Computed values

Task: estimate the DFT-r2SCAN result for trigonal SrAuGeH (space group P3m1, #156).
Answer: density 7.84 g/cm^3, signed distance to the hull of all other phases (positive above) -10 meV atom⁻¹, E_coh per atom 3.44 eV/atom and density of states at the Fermi energy 0.31 per eV per atom